[mBEEF] monoclinic HoH₂O₂Cl (P2₁/m): formation energy = -2.22 eV per atom
[PBEsol+D3(BJ)] monoclinic Cd₃Zn₃S₄Se₂ (Cm) (remark: doubtful: it includes the strain energy of another functional's geometry): formation energy = -0.65 eV per atom
[PET-OMat-S (machine-learned potential)] tetragonal Hf₂CrIn (P4/mmm): formation energy = -0.05 eV per atom
[HSE] orthorhombic MgLaNiAl (Cmc2₁) (remark: doubtful: it includes the strain energy of another functional's geometry): formation energy = -0.45 eV per atom
[LDA] Ca2RhZn3 (P63/mmc) (remark: doubtful: it includes the strain energy of another functional's geometry): formation energy = -0.42 eV per atom
[GGA-PBEsol] cubic YSc₃Rh₄Te₄ (P4̄3m): formation energy = -1.09 eV per atom
[BLYP] Ru2CuAl6 (C2/m) (remark: doubtful: it includes the strain energy of another functional's geometry): formation energy = -0.45 eV per atom
[r2SCAN-L] rhombohedral MgHfAs₂ (R3m) (remark: doubtful: it includes the strain energy of another functional's geometry): formation energy = -0.79 eV per atom